Calculated properties

solid Ru(C17H29)(CO)2H (C17H29 has SMILES CC(C)c1c[c-](C(C)C)c(C(C)C)c1C(C)C) (molecular crystal, space group C2/c, 4 formula units per primitive cell, an ordered model of a disordered crystal) was studied in PBE0-D4//rev-vdW-DF2 (remark: the same calculation in rev-vdW-DF2 missed its lab check on differences between like compounds), where its static-lattice sublimation energy equals 98.1 kJ mol⁻¹, its enthalpy change on sublimation at 298 K equals 93.6 kJ mol⁻¹ and its D4 dispersion correction to the static sublimation energy equals 112.3 kJ mol⁻¹.
Within r²SCAN+rVV10//rev-vdW-DF2, solid Ti(C10H24N2P)2(NMe2)2 (C10H24N2P has SMILES CN(C)P(=[N-])(C(C)(C)C)C(C)(C)C) (molecular crystal, space group P21/c, 4 formula units per primitive cell) (remark: the same calculation in rev-vdW-DF2 missed its lab check on differences between like compounds) is found to have a static-lattice sublimation energy of 154.3 kJ mol⁻¹ and a ΔH_sub(298 K) estimated as ΔE_static − 2RT of 149.3 kJ mol⁻¹.
solid Os(C18H30)(cod) (C18H30 has SMILES CCc1c(CC)c(CC)c(CC)c(CC)c1CC) (molecular crystal, space group P-1, 2 formula units per primitive cell, hypothetical packing copied from the Ru analogue) was studied in rev-vdW-DF2 (remark: this method missed its lab check on differences between like compounds; this functional's sublimation energies depend on the pseudopotentials), where its static-lattice sublimation energy equals 151.5 kJ mol⁻¹, its ΔH_sub(298 K) estimated as ΔE_static − 2RT equals 146.5 kJ mol⁻¹, its crystal dissociation energy into unrelaxed monomers equals 158.0 kJ mol⁻¹ and its molecular relaxation energy (gas-phase minimum minus isolated molecule at its crystal geometry) equals -6.6 kJ mol⁻¹.
Within r²SCAN+rVV10//rev-vdW-DF2, solid Lu(hmds)(C5Me5)2 (molecular crystal, space group P-3, 6 formula units per primitive cell, hypothetical packing copied from the La analogue) (remark: the same calculation in rev-vdW-DF2 missed its lab check on differences between like compounds) is found to have a static-lattice sublimation energy of 151.3 kJ mol⁻¹ and a ΔH_sub(298 K) estimated as ΔE_static − 2RT of 146.4 kJ mol⁻¹.
solid B3N3Cl6 (SMILES ClB1N(Cl)B(Cl)N(Cl)B(Cl)N1Cl) (molecular crystal, space group R3, 1 formula unit per primitive cell) was studied in r²SCAN+rVV10//rev-vdW-DF2 (remark: the same calculation in rev-vdW-DF2 missed its lab check on differences between like compounds), where its static-lattice sublimation energy equals 110.4 kJ mol⁻¹ and its enthalpy change on sublimation at 298 K equals 105.7 kJ mol⁻¹.
solid Ta(C5H15N2Si)2Cl3 (C5H15N2Si has SMILES CN(C)[N-][Si](C)(C)C) (molecular crystal, space group P21/c, 8 formula units per primitive cell) was studied in r²SCAN+rVV10//rev-vdW-DF2 (remark: the same calculation in rev-vdW-DF2 missed its lab check on differences between like compounds), where its static-lattice sublimation energy equals 139.8 kJ mol⁻¹ and its ΔH_sub(298 K) estimated as ΔE_static − 2RT equals 134.8 kJ mol⁻¹.
solid Ni(C11H17O2)2 (C11H17O2 has SMILES C=CCCCCC(C(C)=O)=C(C)[O-]) (molecular crystal, space group P2/c, 2 formula units per primitive cell) was studied in PBE0-D4//rev-vdW-DF2 (remark: the same calculation in rev-vdW-DF2 missed its lab check on differences between like compounds), where its static-lattice sublimation energy equals 177.4 kJ mol⁻¹, its ΔH_sub(298 K) estimated as ΔE_static − 2RT equals 172.5 kJ mol⁻¹ and its D4 dispersion correction to the static sublimation energy equals 180.0 kJ mol⁻¹.